Computed values

| formula | symmetry | theory | mh* (harmonic average over directions) [m_0] |
|---|---|---|---|
| gallium aluminum nitride Ga5AlN6 | Cm | PBE | 0.453 |